Simulation summary

| compound | case | functional | remark | ΔETS (vs. separated reactants) [eV] |
|---|---|---|---|---|
| bare W(110) | reaction WCl5 → WCl4* + Cl* at a full inhibitor layer of bis(dimethylamino)dimethylsilane (bound by SiMe2(NMe2)2 → SiC4H12N* + C2H6N*; 1.3 per nm²), 1.48 nm² cell | r2SCAN+rVV10 | not checked against measurements; the top may be a constrained point on the way into the layer | -1.45 |